First-principles data

1. Na2UTe3 (C2/m): r2SCAN+rVV10 U-site μ_spin magnitude (incl. SOC) 2.07 Bohr magnetons, spin contribution to the total magnetic moment with SOC 1.92 μB per formula unit
2. Na2PbPuCl8 (P2/m): r2SCAN+rVV10 Pu-site μ_spin magnitude (incl. SOC) 3.68 Bohr magnetons, spin contribution to the total magnetic moment with SOC 3.84 μB per formula unit
3. monoclinic Rb2Cu3NpF12 (C2): r2SCAN+rVV10 Cu-site μ_spin magnitude (incl. SOC) 0.75 Bohr magnetons, Np-site μ_spin magnitude (incl. SOC) 2.45 Bohr magnetons
4. PuI2Cl (Immm): r2SCAN+rVV10 Pu-site μ_spin magnitude (incl. SOC) 4.57 Bohr magnetons, spin contribution to the total magnetic moment with SOC 4.85 μB per formula unit
5. monoclinic CrTa2O5N (Cm): r2SCAN+U Cr-site μ_spin magnitude (incl. SOC) 2.44 Bohr magnetons
6. monoclinic Ra3TiNb2O9 (C2/m): r2SCAN+U Ti-site μ_spin magnitude (incl. SOC) 0.72 Bohr magnetons
7. cubic Yb2TcH6 (Fm-3m): r2SCAN Yb-site μ_spin magnitude (incl. SOC) 0.37 Bohr magnetons
8. monoclinic CuPtO4 (P2_1/c): r2SCAN Cu-site μ_spin magnitude (incl. SOC) 0.86 Bohr magnetons, Pt-site μ_spin magnitude (incl. SOC) 0.22 Bohr magnetons, spin contribution to the total magnetic moment with SOC 0.90 μB per formula unit